According to PBEsol ΔSCF on r2SCAN+rVV10 geometries, a surface Si atom (bonded to 3 Si, and to C of the adsorbate; 0.5 Å below the adsorbate-free surface's top heavy atom) beside reacted CF3COOH (split into C2F3O2 (on Si) and H (on Si)) on unpassivated silicon (100) in the p(2×2) tilted-dimer structure (at a coverage of 0.85/nm²) (remark: other products may be lower) has a core-level Si 2p3/2 binding energy (from the vacuum level of the adsorbate-free surface, calibrated to one measured line) of 104.24 eV and a core-level Si 2p3/2 binding-energy shift (relative to the substrate's own line) of -0.10 eV.